When the surface reaction MoI4_ads → MoI3_ads + I_ads on Mo(110) with 7.1 × 10¹⁴ cm⁻² of preadsorbed CH3 (periodic surface cell of 1.12 square nanometres) is calculated with harmonic transition-state theory on r2SCAN+rVV10//rev-vdW-DF2 (remark: the same calculation in rev-vdW-DF2 missed its lab check on clean surfaces' barriers; the layer rearranges into a higher form than its reference, and a lower one may exist; an adsorbed state may be short-lived; may be too fast, as any rise to the separated fragments isn't counted), the log10 of the forward rate constant in s⁻¹ (200 °C) is 7.9, the log10 of the forward rate constant in s⁻¹ (300 °C) is 8.7 and the log10 of the forward rate constant in s⁻¹ (400 °C) is 9.3.